DFT results

tetragonal Ge₂Sn₃ZnO₆ (P4mm), at a pressure of 0.5 GPa
functional: GW (G0W0@r2SCAN)
theoretical lowest direct bandgap: 1.804 eV